- BMe3 adsorbed on α-cristobalite SiO2(101) with 2.4 OSiMe3 and 2.4 OH per nm², coverage 0.61 per nm², intact: HSE06-D3//r²SCAN+rVV10 (remark: not checked against measurements; one of several forms of this termination) adsorption energy (negative if bound) -0.45 eV
- Pt(MeCp)Me3 adsorbed on Si(110), with one H on each top Si atom, not dissociated, surface concentration 0.80E14 cm-2: RPBE-D3//r²SCAN+rVV10 (remark: not checked against measurements) adsorption energy (negative if bound) -0.49 eV
- SiMe2(NMe2)2 adsorbed on fluorinated α-Al2O3(0001), with 15.3 bridging F per nm², not dissociated, surface concentration 0.73E14 cm-2: HSE06-D3//r²SCAN+rVV10 (remark: not checked against measurements) adsorption energy (negative if bound) -0.55 eV
- TiI4 adsorbed on the fluorinated m-HfO2(-111) surface with a surface F density of 18.3 nm⁻², not dissociated, surface concentration 0.76E14 cm-2: HSE06-D3//r²SCAN+rVV10 (remark: not checked against measurements; the surface is metastable, as it has a lower form; a bond of the surface opens) adsorption energy (negative if bound) -1.01 eV